Simulation summary

DFT-PBEsol predicts that PbSnPSb in No. 160 has a D(E) averaged from about 0.2 eV below to about 0.2 eV above EF of 0.421 states/eV per atom and an average electron speed at the Fermi level of 7.126 10⁵ m/s.
DFT-PBE predicts that NiPtCu in No. 156 has a D(E) averaged from about 0.2 eV below to about 0.2 eV above EF of 1.231 states/eV per atom, an average electron speed at the Fermi level of 3.033 10⁵ m/s, a spin polarization near EF of -65.53 % and a largest on-site spin moment of 0.565 μ_B.